Crystal	Symmetry	System	Theory	Bond distance r_Al–Sc (bond with the largest elongation, ε_biaxial = 0%) [angstrom]	Bond distance r_Al–Sc (bond with the largest elongation, ε_biaxial = 0.8%) [angstrom]	Bond distance r_Al–Sc (bond with the largest elongation, ε_biaxial = 2%) [angstrom]	Bond distance r_Al–Sc (bond with the largest elongation, ε_biaxial = 4%) [angstrom]	Bond distance r_Al–Sc (bond with the largest elongation, ε_biaxial = 6%) [angstrom]	Bond distance r_Al–Sc (bond with the largest elongation, ε_biaxial = 8%) [angstrom]
Al3Sc	Pm-3m, no. 221	L1₂, equal biaxial tensile strain within (100), zero stress normal to the plane	r2SCAN	2.887	2.910	2.945	3.002	3.060	3.118